DFT results

hybrid DFT (HSE06) run on H-decorated O vacancy near the interface of amorphous SiO2 on amorphous InGaZnO4 (interface model 2), a-InGaZnO4 side of interface 1, d = 6.6 Å (remark: one site in one model; the defect moves or rebonds away from this site; a lower structure may be missing; the passivant doesn't stay bonded at the defect; an unsure charge correction; its depth differs with its charge; not checked against measurements) finished: binding energy relative to interstitial H 5.0 Å into amorphous InGaZnO4, bound positive, Fermi level at the amorphous InGaZnO4 valence band edge = 0.02 eV, binding energy of H relative to interstitial H at 5.0 Å into the amorphous InGaZnO4, positive for bound, EF at the a-InGaZnO4 midgap = 0.02 eV, E_bind (> 0 if bound) relative to interstitial H 5.0 Å into amorphous InGaZnO4, EF at CBM (a-InGaZnO4) = 0.02 eV